DFT results

According to SevenNet-0 (machine-learned potential), a neutral Al vacancy (site 2 of 2) in ScInAl2O6 [R3] (40-atom cell, from the pure elements) has a formation enthalpy of 11.33 eV.